Sb substituting for S (SbS) in monoclinic AgCNS (1 in 8) was studied in HLE17, where its net spin moment of the cell equals 0.996 μB and its largest spin moment on one atom equals 0.302 μB.

The (110) facet of tetragonal V₄MoPt₅ (space group P4/mmm) (5.7 Å film) was studied in DFT (PBEsol), where its work function equals 4.81 eV.